| compound | case | theory | remark | (+5/+4) charge transition level above the VBM of amorphous InGaZnO4 [eV] |
|---|---|---|---|---|
| N_O+H near the a-SiO2/a-InGaZnO4 interface (model 2) | in the amorphous InGaZnO4, 6.4 Å away from interface 1 | TASK | one site in one model; a metastable level in HSE06; the glass itself may hold the carrier; the defect moves or rebonds away from this site; includes a wider rearrangement of the stack; an unsure charge correction; its depth differs with its charge; the same calculation in HSE06 missed its lab check | 1.69 |